Computed values

| compound | space group | case | method | remark | result | expt. |
|---|---|---|---|---|---|---|
| magnesium tetraphosphide (MgP$_{4}$) | C2/c, no. 15 | - | r²SCAN | - | density 2.50 g/cm³; energy above competing phases -109 meV/atom; cohesive energy 3.45 eV/atom | MgP4 (CdP4 type, P21/c): density 2.56 g/cm³ (powder, directly measured density) |
| Ni2Mn3O8 | R3m | - | r²SCAN | - | density 5.00 g/cm³; energy above competing phases 89 meV/atom; cohesive energy 4.93 eV/atom | - |
| zirconium titanium boride ZrTiB$_{4}$ | Pbam, no. 55 | - | r²SCAN | - | theoretical band gap 0.00 eV | - |
| dinickel silicide (Ni$_{2}$Si) | Pnma, no. 62 | compare: elements | BEEF-vdW | - | formation energy in BEEF-vdW -0.516 eV per atom; spread of the formation energy over BEEF-vdW's ensemble 0.140 eV per atom | formation enthalpy -34.1 kcal/mol (orthorhombic, 298 K) |
| Ag3BS3 | R3 | - | r2SCANh | - | theoretical least direct gap 2.23 eV; density 5.13 g/cm³ | - |
| cadmium cobalt oxide Cd$_{2}$Co$_{3}$O$_{8}$ | P$\bar{1}$, no. 2 | - | r2SCAN+U | the magnetic order is undecided | largest atomic moment 0.97 μB; magnetisation 0.08 T; lead of parallel spins over the best other order -5 meV per magnetic atom | - |
| Ti$_{2}$ClF$_{5}$ | Amm2, no. 38 | - | r2SCAN+rVV10 | - | formation energy -3.36 eV per atom | - |
| manganese silver oxide MnAg$_{11}$O$_{2}$ | P$\bar{3}$m1, no. 164 | - | r²SCAN | - | volume 15.8 Å³ per atom | - |
| NaSiO(OH)$_{3}$ | R3, no. 146 | - | r2SCAN+rVV10 | - | density 2.06 g/cm³; energy above competing phases 37 meV/atom; cohesive energy 4.59 eV/atom | - |
| cryolite-type Na$_{3}$ScCl$_{6}$ | - | - | HSE | - | theoretical band gap 5.63 eV | - |
| manganese iron gallium carbide Mn$_{2}$FeGaC | P4/mmm, no. 123 | - | GGA-PBE | - | formation energy -0.09 eV per atom | - |
| lithium gallium ditelluride (LiGaTe$_{2}$) | P$\bar{4}$2c, no. 112 | - | r2SCAN+rVV10 | - | theoretical band gap 1.03 eV | LiGaTe2 (chalcopyrite, I-42d): band gap 2.41 eV (single crystal, 298 K) |